Calculated properties

DFT-HSE06 gives molybdenum-site barium (Ba_Mo) in 2H-molybdenum diselenide (remark: this charge state isn't settled) a distance from the Ba atom to its nearest neighbour, Se (charge -3) of 2.88 Å and a displacement of the Ba atom from the lattice site (charge -3) of 0.04 Å.